Calculated properties

## clean (0001) face of Al₂O₃ in the alpha phase, surface Al atom (bonded to 3 O, and to Cl of the adsorbate; 0.3 Å above the adsorbate-free surface's top heavy atom) beside reacted SiCl4 (split into Cl3Si (on Al and O) and Cl (on Al)), coverage 0.73 per nm²
r²SCAN ΔSCF on r²SCAN+rVV10 geometries results
remark: its lab check passed, but had no case like this; its calibration, in a metal, may not carry over; other products may be lower
Al 2p3/2 binding energy (referenced to the vacuum level of the adsorbate-free surface, calibrated to one measured line): 78.93 eV